DFT results

Hf3TiO8 [Pm-3m] | BEEF-vdW | formation energy per atom -3.3 eV atom⁻¹